Computed values

BiSbGeO5 (Cm); DFT (r2SCAN); energy of formation -1.56 eV/atom
ZnAuTi₄ (P4/mmm); hybrid DFT (HSE06) (remark: doubtful: it includes the strain energy of another functional's geometry); energy of formation -0.27 eV/atom
Sc4Ir3 (R-3m), (0001) surface, 7.3 Å film; r2SCAN+SOC; density of states within about 0.2 eV of the Fermi level 0.627 states/eV per atom
scheelite-type MoCaO₄, substitutional lead on the molybdenum site (Pb_Mo), 1 of 8 replaced; DFT (r2SCAN); net spin moment of the cell 2.001 μB; largest spin moment on one atom 0.545 μB
AlGaSc (P6̄m2), substitutional zinc on the gallium site (Zn_Ga), 1 of 12 replaced; hybrid DFT (HSE06); substitution energy 0.14 eV
SnPtS (Pca2₁), neutral tin antisite on the platinum site (Sn_Pt), relative to the pure elements, supercell of 24 atoms; DFT (LDA) (remark: doubtful: it includes the strain energy of another functional's geometry); defect formation energy 2.10 eV
Ga₂Cu₄Au₅ (C2/m); GAM (remark: doubtful: it includes the strain energy of another functional's geometry); energy of formation -0.07 eV/atom
KRb₂TeH (P4/mmm), neutral vacant hydrogen site (Va_H), 40-atom simulation cell; DFT (LDA); net spin moment of the cell 0.999 μB; largest spin moment on one atom 0.020 μB